a-InGaZnO (In:Ga:Zn = 1:4:1), O atom (bonded to 3 Ga; 3.39 Å from the defect) at interstitial H (charge -1; as a hydroxyl; nearest metals Ga at 2.4 Å, Zn at 2.4 Å, Ga at 2.5 Å, Ga at 2.5 Å and In at 2.8 Å) by r²SCAN (remark: not checked against measurements; a learned potential made the glass; metals trap two of the electrons, and in HSE06 such forms are almost never as stable as charge +1; without the cell's charged background, about 0.2 eV higher per unit of positive charge; with the core hole its sign may differ) -> initial-state O 1s core-level binding energy shift relative to the O average in the defect-free film 0.22 eV, O 1s binding energy shift in the initial-state approximation, relative to the same atom without the defect -0.07 eV
aqueous-phase Ta–O bond scission via O-attack of NH2OH on the Ta2O5 model cluster TaO(OH)2-OTaO(OH)2, 3 extra explicit H2O, [etchant] = 1 M, incoming ligand coordinates to the metal first by LC-ωPBE-D3(BJ)/SMD//B3LYP-D4 (remark: this method missed its lab check; the metal has fewer neighbors than in many solids, so may react far more easily than its film; the metal may hold too few waters; ωB97M-V's barriers on metals are below measured ones; forms with a further bridge, which can be much lower, were left out) -> ΔG‡ at 25 °C (maximum rise in G from the reactants or any prior minimum) 63.6 kJ mol⁻¹, log10 of the reaction rate per bond in 1/s from the Eyring equation at 25 °C with 1 M etchant 1.7
reaction of CH3C(O)OOH with GeF2(OH)(GeH3) in water to give CH3COOH and GeF2(OH)(OGeH3), undissociated solutes at 1 mol L⁻¹ in pure water, no explicit solvent molecules by r2SCAN-D4/SMD//B3LYP-D4 (remark: checked against only a few measurements) -> Gibbs free energy of reaction at 25 °C -329.5 kJ mol⁻¹
tetragonal (P42/nmc) Hf0.5Zr0.5O2 with Pr on 12.5% of the cation sites and compensating vacancies on 3.12% of the O sites, stress-free, one quasi-random Hf14Zr14Pr4O62 cell by r2SCAN+rVV10 (remark: not checked against measurements; the tetragonal cell is distorted, and is tetragonal only on average) -> polycrystalline bulk modulus in the Hill approximation 203 GPa, Hill-averaged shear modulus 56 GPa